Computed values

According to r²SCAN, an O atom (bonded to 1 In, 2 Ga and 1 Zn; to 2 Ga and 1 Zn without the defect; 3.36 Å from the defect) at an O vacancy holding two H (charge 0; as two H on metals; the missing O was bonded to 2 In and 2 Zn; nearest metals Zn at 1.8 Å, Zn at 2.0 Å, In at 2.2 Å, Ga at 3.4 Å and Ga at 3.5 Å) in a-InGaZnO₄ obtained at a quenching rate of 270 K ps⁻¹ (remark: such values missed their lab check; a learned potential made the glass; includes a lasting rearrangement of the glass) has an oxygen-17 quadrupolar coupling C_Q of 3.31 MHz and a quadrupolar asymmetry of 0.86.
At the HSE06 ΔSCF on r2SCAN+rVV10 geometries level, a surface C atom (bonded to 3 H, and to O of the adsorbate; 0.1 Å below the adsorbate-free surface's top heavy atom) beside reacted H2O2 (split into OH (on Si) and CH4O (with CH3 from the slab, with no bond to the surface)) on amorphous SiO2 with 4.1 Si-CH3 per nm² (coverage 0.69 per nm²) (remark: its lab check passed, but had no case like this; one small patch, and a learned potential made the glass; other products may be lower) shows a BE(C 1s) relative to E_vac of the surface prior to adsorption (single-line experimental calibration) of 291.52 eV.